HSE06 on r2SCAN geometries predicts that an O atom (bonded to 1 In and 2 Ga at 1.82 to 2.14 Å) (the higher in coupling of 2 such) in amorphous ternary oxide containing indium and gallium in a mole ratio of 1 to 5 (defect-free, quenched sample 6) (remark: such values missed their lab check; a learned potential made the glass) has a C_Q (e²qQ/h) of ¹⁷O of 6.48 MHz.

HSE06 on r2SCAN geometries predicts that an O atom (bonded to 3 In; to 2 In and 1 Ga without the defect; 1.81 Å from the defect) at interstitial H (charge -1; as a hydroxyl; nearest metals In at 2.4 Å, In at 2.5 Å, In at 2.5 Å, In at 2.6 Å and Ga at 3.0 Å) in amorphous ternary oxide containing indium and gallium in a mole ratio of 2 to 1 (remark: such values missed their lab check; a learned potential made the glass; metals trap two of the electrons, and in HSE06 such forms are almost never as stable as charge +1; includes a lasting rearrangement of the glass) has a C_Q (e²qQ/h) of ¹⁷O of 5.32 MHz.